Calculated properties

The reaction SiH3* → SiH2* + H* (further dissociation; following SiH4 → SiH3* + H*; the grafted Si is bonded to one Pt of the surface) on adsorbate-free Pt(111) (1.07 nm² cell) was studied in rev-vdW-DF2//r2SCAN+rVV10 (remark: not checked against measurements; its electronic state is in doubt), where its reaction energy equals -0.88 eV. near-interfacial N_i defect in an a-HfO₂/a-InGaZn₄O₇ stack (0.6 Å into the amorphous HfO2 from interface 2, bonded to 3 O at charge +5, bonded to 1 Hf + 1 In + 1 O + 1 Zn at charge -1, Fermi level at the VBM of amorphous InGaZn4O7, against N2 molecules) was studied in hybrid DFT (HSE06) (remark: one site in one model; includes a wider rearrangement of the stack; not converged with the cell's size; its depth differs with its charge; not checked against measurements), where its formation energy (charge +5) equals -5.98 eV, its formation energy (charge +4) equals -4.76 eV and its formation energy (charge +3) equals -3.30 eV. An O atom (bonded to 1 In, 2 Ga and 1 Zn; 2.82 Å from the defect) at interstitial H (charge -1; as a hydroxyl; nearest metals Ga at 2.3 Å, Zn at 2.5 Å, Zn at 3.0 Å, In at 3.2 Å and Zn at 3.4 Å) in In-Ga-Zn oxide (amorphous, 1:3:2 metal atomic ratio) was studied in DFT (r2SCAN) (remark: such values missed their lab check; a learned potential made the glass; metals trap two of the electrons, and in HSE06 such forms are almost never as stable as charge +1; the sign means little, as η is near 1), where its quadrupole coupling C_Q of ¹⁷O equals -3.20 MHz and its field-gradient asymmetry η equals 0.99. An O atom (bonded to 1 Ga and 2 Zn; 2.59 Å from the defect) at interstitial H (charge -1; as H on metal; nearest metals Ga at 1.7 Å, Zn at 1.7 Å, Ga at 2.6 Å, Zn at 2.9 Å and Zn at 3.3 Å) in gallium zinc oxide (amorphous, 1 Ga per 2 Zn) was studied in DFT (r2SCAN) (remark: such values missed their lab check; a learned potential made the glass; usually not the lowest form at this charge), where its quadrupole coupling C_Q of ¹⁷O equals 5.01 MHz and its field-gradient asymmetry η equals 0.15. The ligand transfer F* + HBr → Br* + HF, which hands Br to a top Hf atom (originally bonded to 6 F) on amorphous HfF₄ (a-HfF₄) (1.39 nm² cell) was studied in ωB97M-V//r2SCAN+rVV10 (remark: not checked against measurements; one site of one small amorphous model), where its adsorption energy before reaction (negative if bound) equals -0.46 eV, its reaction energy (from the separated reactants to the separated products) equals 0.17 eV, its reaction energy (from the separated reactants to the adsorbed products, before desorption) equals -0.37 eV and its desorption energy of the gaseous product equals 0.54 eV. Within optB88-vdW//rev-vdW-DF2, *CH₃CH₂OH → *CH₂CH₂OH + *H on CO*-precovered Ir(111), 7.8 CO* nm⁻² (1.03 nm² cell) (remark: the same calculation in rev-vdW-DF2 missed its lab check on clean surfaces' barriers; the barrier may be too high, as the path starts above the reactants' lowest state; the layer rearranges into a higher form than its reference, and a lower one may exist) is found to have an energy of the transition state relative to the gas-phase reactant of 0.68 eV and an energy of the transition state less that on the clean surface, both relative to the gas of 0.77 eV. V_Si near the Si₂N₂O/Si(001) interface (0.9 Å into the Si from interface 2, at a site bonded to 1 N + 1 O + 2 Si) was studied in hybrid DFT (HSE06) (remark: one site in one model; includes a wider rearrangement of the stack; the carrier is trapped on other atoms nearby; a broken-symmetry spin state; this method missed its lab check), where its effective correlation energy U (charge -1) equals 0.57 eV. The C_{O}–C_{O} pair in sapphire (aluminium oxide) (charge 0, spin 1, about C1 symmetry) was studied in PBEsol on HSE06 geometries, where its net spin on all the Al atoms equals 0.46 electrons, its net spin on all the C atoms equals 1.24 electrons and its net spin on all the O atoms equals 0.30 electrons. Within harmonic transition-state theory on r2SCAN+rVV10//rev-vdW-DF2, the reaction Co(iPr-amd)2* → Co(CH3CH(CH2)NC(CH3)NCH(CH3)CH3)(iPr-amd)* + H* on Co/Si-terminated CoSi(100) precovered with 10.2 H per nm² (1.56 nm² cell, iPr-amd: N,N'-diisopropylacetamidinate) (remark: the same calculation in rev-vdW-DF2 missed its lab check on clean surfaces' barriers; the energy of spin polarization is rev-vdW-DF2's; the slab's lower magnetic state isn't used; may be too fast, as any rise to the separated fragments isn't counted; may be bound too weakly, as this method favours another spin) is found to have a log10 of the reaction probability per collision from the gas (300 °C, if the layer doesn't block it) of -1.8. The F_{O}–N_{O} pair in m-zirconium oxide (charge -1, spin 1/2, on the O site with 4 Zr at a mean 2.21 Å and the O site with 3 Zr at a mean 2.09 Å, about C1 symmetry, nucleus: Zr with 7 O at 2.06 to 2.30 Å, 5.7 Å from the atom with the most spin) was studied in PBEsol on HSE06 geometries, where its net spin on the atom (in its Voronoi cell) equals 0.015 electrons. The recoil ejection of HfCl3 from the surface of m-HfO₂(-111) surface, modified from bare by replacing O with 2 Cl (5.3 nm⁻²) (kick along the outward normal to the group HfCl3 as a whole, which has 3 Hf-Cl bonds to the surface and whose Hf lies 1.59 Å below the highest atom, 1.31 nm² cell at 0 K, one trajectory after a recoil of 1.694 eV, the departing fragment being the kicked atoms with any ligands that hung on them, less any that have broken away) was studied in r2SCAN molecular dynamics (remark: may be off, as the trajectory didn't conserve energy well), where its kinetic energy of the departing fragment along the normal (at 53.04 fs) equals 1.00 eV, its kinetic energy of the departing fragment along the normal (at 155.04 fs) equals 0.11 eV, its kinetic energy of the departing fragment along the normal (at 371.03 fs) equals 0.10 eV and its kinetic energy of the departing fragment along the normal (at 572.03 fs) equals 0.09 eV. Within ωB97X-D3(BJ), an intermediate in the gas-phase ligand metathesis SnCl₂ + Al(C₂H₅)₃ → Sn(C₂H₅)Cl + Al(C₂H₅)₂Cl (singlet, with both the old and the new bonds) is found to have a Al-Cl distance (bond that the reaction forms) of 2.28 Å and a Al-Cl Mayer bond order (bond that the reaction forms) of 0.64. gaseous InH(OH)2 (name: hydridodihydroxoindium) was studied in binary-encounter-Bethe (BEB) theory on G0W0 levels//ωB97X-D3(BJ) (remark: this method missed its lab check), where its peak total electron-impact ionization cross section equals 8.83 Å². Within r2SCAN+rVV10, Pca2₁ HfO₂ with Al on 12.5% and Mo on 6.25% of the cation sites (stress-free, one quasi-random Hf26Al4Mo2O64 cell, single domain, axis 1 the long one and 3 along the polarization as counted from fluorite) (remark: not checked against measurements) is found to have an elastic constant C11 of 252 GPa, an elastic constant C22 of 352 GPa, an elastic constant C33 of 375 GPa, an elastic constant C23 of 116 GPa, an elastic constant C13 of 65 GPa and an elastic constant C12 of 95 GPa. A Zn atom (bonded to 3 O and 1 H; to 4 O without the defect; 1.93 Å from the defect) at interstitial H (charge -1; as H on metal; nearest metals Zn at 1.7 Å, Zn at 1.7 Å, Zn at 1.9 Å, Zn at 3.1 Å and Zn at 3.2 Å) in indium zinc oxide (amorphous, 1 In per 5 Zn) was studied in DFT (r2SCAN) (remark: such values missed their lab check; a learned potential made the glass; usually not the lowest form at this charge), where its quadrupole coupling C_Q of ⁶⁷Zn equals 16.6 MHz and its field-gradient asymmetry η equals 0.42. The reaction O-Zr(NEtMe)3* + N2H4 → O-Zr(NEtMe)2(NHNH2)* + HNEtMe (co-reactant's ligand exchange; following O-H* + Zr(NEtMe)4 → O-Zr(NEtMe)3* + HNEtMe; the grafted Zr is bonded to one O and one OH of the surface) on (101) face of α-cristobalite (SiO₂) bearing 4.9 single silanols (≡Si–OH) per square nanometre (1.63 nm² cell) was studied in r2SCAN+rVV10, where its highest occupied level of the slab (before the step, relative to vacuum) equals -4.76 eV and its lowest unoccupied level of the slab (before the step, relative to vacuum) equals -1.18 eV. The Pt_{Si}–Se_{Si} pair in c-elemental silicon (net spin 0 μB at charge +2 and 1 μB at charge +1) was studied in HISS, where its mass-weighted displacement ΔQ between the charge states (+2/+1) equals 1.69 amu^½ Å and its largest displacement of an atom between the charge states (+2/+1) equals 0.10 Å. Within DFT (LDA), a bilayer of GaSe-type GaInSe2 (Se-Ga-In-Se from the bottom) on SnSe2 sliding from AbC AbbA to AbC BccB stacking (sites lettered from the bottom, anions in capitals, strained to a common lattice) (remark: not checked against measurements; the LDA lacks long-range dispersion) is found to have an interlayer binding energy (in AbC AbbA stacking) of 11.60 meV/Å². AlN (P63mc) at a doping level of 3.0×10²¹ cm⁻³ (6.25% substitution of Al by Sn) (periodic array of neutral dopants, at the undoped r2SCAN lattice, no spin-orbit coupling) was studied in LAK on r2SCAN geometries (remark: not checked against measurements), where its computed mean energy of the majority-spin impurity band in the gap (above the valence band edge) equals 3.88 eV, its computed bottom of the majority-spin impurity band in the gap (above the valence band edge) equals 3.28 eV, its computed top of the majority-spin impurity band in the gap (above the valence band edge) equals 4.15 eV, its filling of the majority-spin impurity band in the gap equals 100 %, its share on Sn of the majority-spin impurity band in the gap equals 32 % and its share on Sn's neighbors of the majority-spin impurity band in the gap equals 54 %. the second intermediate in the aqueous oxidation of the Ge-Si bond of GeH2(SiH3)-SiH3 (a cluster model of SiGe) by H2O2 (6 further explicit waters, etchant at 1 mol/L, multistep oxidation; at this point: with the bond broken and nothing in its place) was studied in ωB97M-V/SMD//B3LYP-D4, where its intrinsic atomic orbital charge on the central Ge equals -0.44 e and its intrinsic atomic orbital charge on the leaving Si equals 1.00 e. the gas-phase dissociation Zr(NMe2)3(SMe) → Zr(NMe2)3 + SMe was studied in r2SCAN-D4//ωB97X-D3(BJ) (remark: not checked against measurements), where its bond dissociation energy at 0 K equals 3.72 eV. CH₂CHNCH₂* → CH₂CHNCH* + H* on the Al-terminated NiAl(100) surface was studied in r2SCAN+rVV10//rev-vdW-DF2 (remark: not checked against measurements), where its reaction energy (each species adsorbed separately) equals 0.39 eV. Within DD-PBE0 on HSE06 geometries, Re_{Ga} in wurtzite gallium mononitride (charge +1, spin 1/2, about Cs symmetry, nucleus: Ga with 4 N at 1.94 to 1.98 Å, 3.28 Å from the atom with the most spin, mean of 2 alike) is found to have a quadrupole coupling eQVzz/h of ⁶⁹Ga of 8.67 MHz and a net spin on the atom (in its Voronoi cell) of 0.006 electrons. the aqueous cleavage of the Ge-Si bond of GeH2-Si on an edge of a ten-atom cage cut from silicon and capped with H, as on a (100) face, with Si elsewhere (a cluster model of SiGe) by water (3 further explicit waters, in pure water, direct path with no adduct) was studied in r2SCAN-D4/SMD//B3LYP-D4 (remark: this method missed its lab check), where its Gibbs energy of the reactant complex relative to the separated reactants (25 °C) equals 17.4 kJ/mol, its Gibbs energy of the intermediate relative to the separated reactants (with the bond broken and a new group on the center, 25 °C) equals 154.7 kJ/mol and its Gibbs energy of the product complex relative to the separated reactants (25 °C) equals 50.2 kJ/mol. The reaction Ga-O + NH3 → Ga-NH2 + H-O of one molecule with one Ga-O bond in InGaZnO₄ in non-crystalline form (at one 2 Å bond picked for a low transition state, with the attacked Ga bonded to 5 O, and the leaving O to 2 Ga and 2 In at angles of 93°, 100° and 121° to the bond) was studied in PBE0-D3(BJ) on r2SCAN+rVV10 geometries (remark: a learned potential made the glass; the attacked bond doesn't fully break), where its computed gap of the cell at Γ (at the transition state) equals 3.06 eV and its computed gap of the cell at Γ (in the product) equals 3.21 eV. An O atom (bonded to 2 In and 1 Ga at 1.80 to 2.22 Å) in indium gallium oxide (amorphous, 1 In per 2 Ga) (defect-free, quenched sample 7) was studied in LAK on r2SCAN geometries (remark: such values missed their lab check; a learned potential made the glass), where its quadrupole coupling C_Q of ¹⁷O equals 3.90 MHz. Within HSE06 on r2SCAN geometries, W on Si's site at the threading edge (a-type) dislocation in SiC (P63mc) (4H polytype, Burgers vector 1/3⟨11-20⟩, line along [0001], glide plane (1-100), lowest core structure found, one defect per 10.1 Å of line) (remark: the same calculation in r2SCAN missed its lab check in Si; may not be converged with the cell's size; a better reconstructed core would probably bind less) is found to have a binding energy to the dislocation (positive if they attract, Fermi level at mid-gap, charge 0 at the core and +1 in the bulk) of 3.94 eV, a binding energy to the dislocation (positive if they attract, charge +1) of 3.63 eV and a binding energy to the dislocation (positive if they attract, charge 0) of 4.05 eV. an Al vacancy near the interface of SiO2 on the polar faces of Al0.25Ga0.75N (3.9 Å into the Al0.25Ga0.75N from interface 2, the N face, (000-1), of Al0.25Ga0.75N against SiO2, at a site bonded to 4 N) was studied in DFT (r2SCAN) (remark: one site in one model; a metastable level in HSE06; not converged with the cell's size; the same calculation in HSE06 missed its lab check), where its transition level above valence band of Al0.25Ga0.75N (-1/-2) equals 1.14 eV. Within transition-state theory on r2SCAN+rVV10, a Cl adatom on W(100) (remark: this method missed its lab check on barriers; a lower route may have been missed; the slab's magnetism may be an artefact) is found to have a rate per path of hopping in the easiest direction (25 °C) of 2.2e+06 s⁻¹, a rate per path of hopping in the easiest direction (100 °C) of 4.3e+07 s⁻¹, a rate per path of hopping in the easiest direction (250 °C) of 1.2e+09 s⁻¹ and a rate per path of hopping in the easiest direction (400 °C) of 8.1e+09 s⁻¹. the first transition state in the aqueous cleavage of the Ge-N bond of Ge(OH)3-NHGeH3 (a cluster model of germanium oxynitride) by H2O2 (keeping its O-O bond) (3 further explicit waters, etchant at 1 mol/L, associative path; at this point: Ge-O forms and 2 H transfers) was studied in B3LYP-D4/C-PCM, where its Ge-N distance (bond to the leaving group) equals 1.950 Å, its magnitude of the imaginary frequency equals 167 cm-1, its Ge-O distance (forming bond) equals 2.691 Å and its angle between the forming bond and the bond to the leaving group equals 172 degrees. a vacancy on the Si site near the interface of SiO₂ on the polar faces of 4H-polytype SiC, model 4 (6.4 Å into the 4H-SiC from interface 2, the C face, (000-1), of 4H-SiC against SiO2, at a site bonded to 4 C) was studied in HISS (remark: one site in one model; the defect moves or rebonds away from this site; a broken-symmetry spin state; the same calculation in HSE06 missed its lab check), where its effective correlation energy U (charge +1) equals 0.89 eV, its effective correlation energy U (charge 0) equals -0.20 eV and its effective correlation energy U (charge -1) equals 0.77 eV. Within RPBE, the Al-terminated θ-CuAl2(110) / 7 atomic planes of Ti-terminated rock-salt TiN(111) / Al-terminated θ-CuAl2(110) junction (listed from the bottom up, matched at 7:19:7 surface cells, strained by up to 1.8%, each crystal's close-packed rows turned from the last one's by 10° then 10°) (remark: the same calculation in r2SCAN missed its lab check; an idealized interface; a lead's crystal is distorted beside the interface) is found to have a work of adhesion (between the lower CuAl2 and the TiN) of 2.64 J/m².